With B3LYP-D4/C-PCM with 12 explicit outer waters, we obtain for [Cu(C₆H₁₂NO₄)(H₂O)](aq) (roughly tetrahedral, singlet, ligand bound by 1 alcohol OH, 1 amine N and 1 carboxyl O, protonated at alcohol O and coordinated alcohol O; ligand, in any protonation state: bicinate) a ⟨r(Cu–O_carboxyl)⟩ of 2.101 Å, an avg. d(Cu–N_amine) of 2.194 Å, a mean bond length from Cu to the ligand's alcohol OH of 2.242 Å, a mean bond length ⟨Cu–Ow⟩ of 2.022 Å, a number of solute–H···OH₂ hydrogen bonds to the outer waters of 3 and a total number of HBs accepted from the outer solvating waters of 7.